Calculated properties

formula  symmetry  system  theory  remark  result
luzonite (Cu<sub>3</sub>AsS<sub>4</sub>)  -  point defect Al<sub>Cu</sub> (site 1 of 2), sublattice concentration 1/12  r²SCAN  -  substitution energy E<sub>sub</sub> -1.14 eV
Hf<sub>2</sub>PtAl<sub>2</sub> intermetallic  P4/mbm  -  optB88-vdW  -  density of states N(E) averaged over approximately E<sub>F</sub> ± 0.4 eV 0.408 states/eV per atom
Ta2NbP  Cmcm  (010) surface, 4.8 Å film  r2SCAN+SOC  doubtful: it includes the strain energy of another functional's geometry  surface energy per unit area 2.69 J/m2
PdFeOTe  P4/nmm  (101) surface, 3.5 Å film  PBEsol  doubtful: the cells may differ in a second way, such as a distortion that only some of them made, so their differences needn't come from the stated change  magnetization M 0.86 Bohr magnetons per atom
simple cubic Po(311) slab  -  5.0-Å-thick slab  PBEsol  -  density of states N(E) averaged over approximately E<sub>F</sub> ± 0.2 eV 0.712 states/eV per atom
MgZr<sub>2</sub> intermetallic  C2/m  (10-11) surface, 10.9-Å-thick slab  LDA  doubtful: it includes the strain energy of another functional's geometry  surface energy per unit area 1.39 J/m2
Fe8Si  I4/mmm  (101) surface, 12.5 Å film  HSE06  doubtful  work function 3.93 eV
Fe<sub>6</sub>Ge<sub>2</sub>P  P-62m  neutral point defect V<sub>Ge</sub>, 27-atom simulation cell, with respect to the elemental phases  OFR2  doubtful: it includes the strain energy of another functional's geometry  ΔE<sub>f</sub> 1.45 eV